Computed values

Np2CsF7 (Amm2, #38)
functional: r2SCAN+U
atomic volume: 20.9 Å³/atom

Zr2FeGe (P21/m)
functional: r2SCAN meta-GGA
atomic volume: 18.2 Å³/atom

In2RhCa (Cmcm, #63)
functional: r2SCAN meta-GGA
atomic volume: 22.2 Å³/atom

Al10Ag2Sr (Fmmm, #69)
functional: r2SCAN meta-GGA
atomic volume: 18.2 Å³/atom

Nb5Ge2As (I4/mcm, #140)
functional: r2SCAN meta-GGA
atomic volume: 16.7 Å³/atom

Bi2MoTi6 (P-62m, #189)
functional: r2SCAN meta-GGA
atomic volume: 19.1 Å³/atom

ZnAg3Ba2Sb4 (P-4m2, #115)
functional: r2SCAN+rVV10
atomic volume: 26.7 Å³/atom

HfCrSe4 (P2/m, #10)
functional: r2SCAN+rVV10
atomic volume: 22.6 Å³/atom

Rb2KBi2Cl9 (P321)
functional: r2SCAN+rVV10
atomic volume: 32.1 Å³/atom

CrBeRbTe3 (Cmcm, #63)
functional: r2SCAN+rVV10
atomic volume: 28.6 Å³/atom

CoNiCuSe4 (Imma, #74)
functional: r2SCAN meta-GGA
atomic volume: 17.9 Å³/atom

Ir3MnY2Ge4 (P-4m2, #115)
functional: r2SCAN meta-GGA
atomic volume: 17.9 Å³/atom

BeErRbSe3 (Cmcm, #63)
functional: r2SCAN+rVV10
atomic volume: 26.5 Å³/atom

MgMn3Ru3P4 (P-6m2)
functional: r2SCAN meta-GGA
atomic volume: 13.5 Å³/atom

NdMo6Se8 (R-3)
functional: r2SCAN meta-GGA
atomic volume: 21.0 Å³/atom

Bi2NdLi3S6 (C2/m, #12)
functional: r2SCAN meta-GGA
atomic volume: 21.8 Å³/atom

SnIn3Mg4 (Pmma, #51)
functional: r2SCAN meta-GGA
atomic volume: 23.0 Å³/atom

Tl3W2Cl9 (P63/mmc)
functional: r2SCAN+U+rVV10
atomic volume: 26.1 Å³/atom

Sn3InPd4Sr2 (P-4m2, #115)
functional: r2SCAN meta-GGA
atomic volume: 23.3 Å³/atom

PHSF2 (P21/c, #14)
functional: r2SCAN+rVV10
atomic volume: 15.8 Å³/atom

Ta3Mn3N (I41md)
functional: r2SCAN meta-GGA
atomic volume: 13.7 Å³/atom

MoMgRbF6 (Imma, #74)
functional: r2SCAN+U
atomic volume: 16.2 Å³/atom

AcSrAsSe (R3m, #160)
functional: r2SCAN+rVV10
atomic volume: 32.1 Å³/atom

SrCsP (P4/nmm, #129)
functional: r2SCAN+rVV10
atomic volume: 38.1 Å³/atom